DFT results

Mn₂FeB₂O₆ in Pnnm was studied in r2SCAN, where its largest single-site spin moment (m_max) equals 4.570 μ_B.
Eu2CoSi2O7 in P-421m was studied in PBE+U, where its largest single-site spin moment (m_max) equals 6.730 μ_B.
K2Cr9O19 in C2/m was studied in PBE+U, where its largest single-site spin moment (m_max) equals 2.610 μ_B.
Within LDA, PtCoAl₂ in Fm3̄m is found to have a largest single-site spin moment (m_max) of 0.599 μ_B.
Gd₂Ge₃N₄O₃ in P4̄2₁m was studied in PBE+U, where its largest single-site spin moment (m_max) equals 6.850 μ_B.
Within PBE+U, Li₂NiAs₂O₇ in Imma is found to have a largest single-site spin moment (m_max) of 1.780 μ_B.
LiCr₃O₈ in Pnnm (spins antiparallel between neighbouring (001) planes) was studied in r2SCAN, where its largest single-site spin moment (m_max) equals 2.287 μ_B and its E − E(FM start) equals -4.48 meV per Cr atom.
Within LDA+U, LiCr₂InF₈ in I422 ((001) plane strained biaxially by -1.2%) is found to have a largest single-site spin moment (m_max) of 3.768 μ_B.